Q: What does SCAN+rVV10 give for LaPd4Zn (space group Cmmm)?
A: The mean density of states in a window of roughly ±0.2 eV centred on E_F is 0.353 states/eV per atom.

Task: estimate the r²SCAN result for Y2HfTi3Ir4 (space group C222) (-1.6% uniaxial strain along [100]).
Answer: lowest optical phonon frequency at Γ (imaginary shown as negative) 72.41 cm^-1